Computed values

When tetragonal Sr₂Ni₄InSb₃ (P4̄m2, tetragonal) is calculated with DFT (r2SCAN), the absorption of a small sphere in water (400 to 700 nm) is 25 μm²/μm³ and the absorption of a small sphere in water (700 to 1350 nm) is 8.3 μm²/μm³.

We ran DFT (r2SCAN) on SrGa2S4 (Cccm) and found that its bulk modulus is 39 GPa.

When monoclinic K₂Sc₂TiS₆ (C2/m, monoclinic) is calculated with r2SCAN shifted to the HSE06 gap, the refractive index at long wavelengths is 2.44, the electronic permittivity is 5.94, the refractive index at 589 nm is 2.80, the birefringence at long wavelengths is 0.307, the birefringence at 589 nm is 0.603 and the onset of direct absorption at 1 per μm is 2.32 eV.

We ran DFT (r2SCAN) on tetragonal Sc₄In₂O (I4/mmm, tetragonal) and found that its mean Bader basin volume (Sc) is 12.7 Å³, its mean Bader basin volume (In) is 39.9 Å³ and its mean Bader basin volume (O) is 12.4 Å³.

We ran r2SCAN+rVV10 on tetragonal YAuBi₂ (P4/nmm, tetragonal) and found that its plasma frequency is 4.66 eV, its rms Fermi velocity is 8.34 ×10⁵ m/s, its resistivity times mean free path is 21.1 ×10⁻¹⁶ Ω m², its lowest plasma frequency is 3.59 eV, its highest plasma frequency is 5.11 eV and its resistivity times mean free path along best axis is 18.5 ×10⁻¹⁶ Ω m².

When triclinic C₁₉H₁₃BrO (P1̄, triclinic) is calculated with r2SCAN+rVV10, the electrons per atom (filled shells, Br 4p) is 5.0 and the band centre from the valence band top (filled shells, Br 4p) is -2.57 eV.

When cubic Ba₃CaAu (Pm3̄m, cubic) is calculated with DFT (r2SCAN), the interband ε2 (0.5 eV) is 52, the interband ε2 (0.75 eV) is 36, the interband ε2 (1 eV) is 27, the interband ε2 (1.25 eV) is 27, the interband ε2 (1.5 eV) is 16 and the interband ε2 (2 eV) is 4.5.

We ran r2SCAN+rVV10 on orthorhombic BaAm₂S₄ (Pnma, orthorhombic) and found that its states at Fermi level with spin-orbit coupling is 0.62 per eV per atom.

We ran r2SCAN+U on rhombohedral Rb₃Y₃PuO₈ (R3̄m, rhombohedral) and found that its sizes of spin moments (with spin-orbit coupling, Pu) is 3.38 μB and its net spin moment (with spin-orbit coupling) is 3.85 μB per formula unit.

When hexagonal Nd₃WO₆(BO₃) (P6₃, hexagonal) is calculated with DFT (r2SCAN), the electron density of states mass is 3.4 m_e, the effective density of conduction states at 300 K is 1.6e+20 per cm³, the distance to the next conduction band is 0.15 eV, the hole mass is 4.9 m_e, the hole density of states mass is 10 m_e and the effective density of valence states at 300 K is 8.3e+20 per cm³.

We ran r2SCAN+rVV10 on tetragonal KAgSe (P4/nmm, tetragonal) and found that its bulk modulus is 34 GPa.

We ran r2SCAN+rVV10 on triclinic C₇H₆ClFN₂S (P1̄, triclinic) and found that its electron density of states mass is 5.8 m_e, its effective density of conduction states at 300 K is 3.5e+20 per cm³, its distance to the next conduction band is 0.10 eV, its hole mass is 7.4 m_e, its hole density of states mass is 10 m_e and its effective density of valence states at 300 K is 8.3e+20 per cm³.